{"formula": "LiSbO2", "sg": "P21/m", "xc": "DFT-PBEsol", "average distance from Li to its 4 nearest neighbors [Å]": 2.009}
{"formula": "K2Na3LiNi2O4", "sg": "C222, No. 21", "xc": "DFT-PBEsol", "average distance from Li to its 4 nearest neighbors [Å]": 2.166}
{"formula": "Na3LiPtO4", "sg": "Cm", "xc": "DFT (r2SCAN)", "average distance from Li to its 4 nearest neighbors [Å]": 2.119, "average distance from Na to its 4 nearest neighbors [Å]": 2.303}
{"formula": "Na2Li3RuO4", "sg": "C2, No. 5", "xc": "hybrid DFT (HSE06)", "average distance from Li to its 4 nearest neighbors [Å]": 2.052, "average distance from Na to its 4 nearest neighbors [Å]": 2.225}
{"formula": "Cs2Na2LiBr5", "sg": "C2/m, No. 12", "xc": "hybrid DFT (HSE06)", "average distance from Li to its 4 nearest neighbors [Å]": 2.956, "average distance from Na to its 4 nearest neighbors [Å]": 2.891}
{"formula": "Cs4LiAg3Ti2Te8", "sg": "C2", "xc": "DFT-PBEsol", "average distance from Li to its 4 nearest neighbors [Å]": 2.753, "average distance from Ag to its 4 nearest neighbors [Å]": 2.774}
{"formula": "K2NaLi3Ni2O4", "sg": "C222, No. 21", "xc": "DFT-PBEsol", "average distance from Li to its 4 nearest neighbors [Å]": 2.134}